First-principles data

* Mo(C6H6)2 on C6H6-precovered Mo(321) (1.2 C6H6/nm²), 1.67 nm² cell: RPBE//rev-vdW-DF2 (remark: the same calculation in rev-vdW-DF2 missed its lab check on clean surfaces; an adsorbate's ring lies on the surface, and has nearly left its metal) adsorption energy (negative if bound) -1.14 eV, change in adsorption energy from the clean surface (positive if weaker) 1.47 eV
* BCl3/a-Si3N4 (4.3 F nm⁻², 4.3 NH nm⁻²), coverage 0.86 per nm², intact: HSE06-D3//r2SCAN+rVV10 (remark: not checked against measurements; one small patch, and a learned potential made the glass; the surface is metastable, as it has a lower form) adsorption energy (negative if bound) -1.16 eV
* Co(Me-amd)2 adsorbed on Co/Si-terminated CoSi(100) precovered with 14.1 Si per nm², 1.56 nm² cell, Me-amd: N,N'-dimethylacetamidinate: r2SCAN+rVV10//rev-vdW-DF2 (remark: the same calculation in rev-vdW-DF2 missed its lab check on clean surfaces; the surface itself rearranges; the slab's lower magnetic state isn't used; may be bound too weakly, as this method favours another spin) adsorption energy (negative if bound) -3.83 eV
* O2 on (211)-oriented iridium with a preadsorbed MeCp density of 1.6 × 10¹⁴ cm⁻², 1.82 nm² cell: r2SCAN+rVV10//rev-vdW-DF2 (remark: the same calculation in rev-vdW-DF2 missed its lab check on clean surfaces; an adsorbed state may be short-lived) adsorption energy (negative if bound) -2.61 eV
* H2O adsorbed on Ru(0001) precovered with 2.5 acac per nm², 1.59 nm² cell, acac: acetylacetonate: optB88-vdW//rev-vdW-DF2 (remark: the same calculation in rev-vdW-DF2 missed its lab check on clean surfaces) adsorption energy (negative if bound) -1.24 eV
* ZrCl4 on fluorinated wurtzite ZnO(0001) (5.6 bridging F/nm²), coverage 0.92 per nm², intact: RPBE-D3//r2SCAN+rVV10 (remark: not checked against measurements; the slab has an unscreened polarization field; at best metastable, as a reacted form is lower in r2SCAN+rVV10; a bond of the surface opens) adsorption energy (negative if bound) -2.45 eV
* RuCp2 adsorbed on fluorinated bixbyite Y2O3(111), with 9.3 F per nm², coverage 0.52 per nm², intact: r2SCAN+rVV10 (remark: not checked against measurements; one of several forms of this termination) adsorption energy (negative if bound) -0.64 eV
* Ti(CH3)Cl3 adsorbed on Al-terminated γ-TiAl(110) precovered with 17.5 Al per nm², 1.37 nm² cell: RPBE//rev-vdW-DF2 (remark: the same calculation in rev-vdW-DF2 missed its lab check on clean surfaces) adsorption energy (negative if bound) 0.23 eV
* α-cristobalite SiO2(101) with 4.9 NH2 per nm² and adsorbed O3, coverage 0.61 per nm², intact: RPBE-D3//r2SCAN+rVV10 (remark: not checked against measurements; the surface is metastable, as it has a lower form; at best metastable, as a reacted form is lower in r2SCAN+rVV10) adsorption energy (negative if bound) -0.33 eV
* Rh(100) with adsorbed HCHO: optB88-vdW//rev-vdW-DF2 (remark: the same calculation in rev-vdW-DF2 missed its lab check) adsorption energy (negative if bound) -1.44 eV, formation energy (against CH4(g), H2O(g) and H2(g)) 0.83 eV
* Al(CH3)2Cl adsorbed on Al-terminated RuAl(100) precovered with 3.1 (Cp) per nm², 1.61 nm² cell: r2SCAN+rVV10//rev-vdW-DF2 (remark: the same calculation in rev-vdW-DF2 missed its lab check on clean surfaces) adsorption energy (negative if bound) -1.00 eV
* CH4 on 1 ML H-capped 4H-SiC(000-1) (one H atop each top C), coverage 1.02 per nm², intact: r2SCAN+rVV10 (remark: not checked against measurements) adsorption energy (negative if bound) -0.11 eV
* adsorbed O2 on a bare monoclinic ZrO2 (001) surface, coverage 0.93 per nm², intact: ωB97M-V//r2SCAN+rVV10 (remark: not checked against measurements; the surface is metastable, as it has a lower form) adsorption energy (negative if bound) -0.25 eV
* Pt(CH3)2(CO)2 adsorbed on Si-terminated PtSi(011) (axes b < a < c) precovered with 3.8 N(CH3)2 per nm², 1.58 nm² cell: RPBE//rev-vdW-DF2 (remark: the same calculation in rev-vdW-DF2 missed its lab check on clean surfaces) adsorption energy (negative if bound) 1.46 eV
* OH adsorbed on a free monolayer of MoSe2, coverage 0.66 per nm², intact: RPBE-D3//r2SCAN+rVV10 (remark: not checked against measurements; at best metastable, as a reacted form is lower in r2SCAN+rVV10) adsorption energy (negative if bound) -0.66 eV
* AlH(CH3)2 adsorbed on (110)-oriented, Al/Ir-terminated IrAl after predeposition of 3.9 Al atoms per nm², 1.02 nm² cell: RPBE//rev-vdW-DF2 (remark: the same calculation in rev-vdW-DF2 missed its lab check on clean surfaces; it may split as it lands) adsorption energy (negative if bound) -1.47 eV
* AlMe2(OiPr) adsorbed on bare monoclinic HfO2(001), coverage 0.95 per nm², intact: rev-vdW-DF2//r2SCAN+rVV10 (remark: not checked against measurements; counts from the monomer, though the vapour can be largely dimers; the surface is metastable, as it has a lower form; at best metastable, as a reacted form is lower in r2SCAN+rVV10; a bond of the surface opens) adsorption energy (negative if bound) -3.58 eV
* SiH3CH3 on CH3-covered C54 TiSi2(111) (Si-terminated, initially 10.3 CH3/nm²), 1.36 nm² cell: RPBE//rev-vdW-DF2 (remark: the same calculation in rev-vdW-DF2 missed its lab check on clean surfaces; the surface itself rearranges; the layer rearranges into a lower form than its reference; the layer has a lower arrangement that the search missed; may include a further rebuilding of the surface) adsorption energy (negative if bound) 0.14 eV
* adsorbed SiHCl3 on clean AlN(10-10), coverage 1.08 per nm², intact: RPBE-D3//r2SCAN+rVV10 (remark: not checked against measurements; partly dissociated, with a bond stretched by over 18%; at best metastable, as a reacted form is lower in r2SCAN+rVV10) adsorption energy (negative if bound) -2.76 eV
* CH3Cl adspecies on the Al termination of NiAl(100): RPBE//rev-vdW-DF2 (remark: the same calculation in rev-vdW-DF2 missed its lab check) adsorption energy (negative if bound) -0.01 eV, formation energy (against CH4(g), HCl(g) and H2(g)) 0.92 eV
* CHCNH2* on Al/Cu-terminated η2-CuAl(001), Miller indices in the b < c < a setting: r2SCAN+rVV10//rev-vdW-DF2 (remark: the same calculation in rev-vdW-DF2 missed its lab check) adsorption energy (negative if bound) -2.66 eV, formation energy (against CH4(g), NH3(g) and H2(g)) 2.92 eV
* ZrCpCl3 adsorbed on Si-terminated ZrSi2(021) (axes c < a < b): optB88-vdW//rev-vdW-DF2 (remark: the same calculation in rev-vdW-DF2 missed its lab check) adsorption energy (negative if bound) -1.60 eV, formation energy (against Zr(s), CH4(g), HCl(g) and H2(g)) -1.46 eV
* SiH3Cl adsorbate on Ni/Si-terminated NiSi(111) with a preadsorbed iPr-dad density of 0.6 nm⁻², 1.54 nm² cell, iPr-dad: 1,4-diisopropyl-1,4-diazabutadiene: rev-vdW-DF2 (remark: this method missed its lab check on clean surfaces; an adsorbed state may be short-lived) adsorption energy (negative if bound) -0.38 eV
* SiH2I2 adsorbed on Si-terminated RhSi(011) (MnP type, axes b < a < c) carrying 12.6 preadsorbed Si per nm², 1.58 nm² cell: optB88-vdW//rev-vdW-DF2 (remark: the same calculation in rev-vdW-DF2 missed its lab check on clean surfaces; the search may have missed a lower arrangement of the layer) adsorption energy (negative if bound) -0.75 eV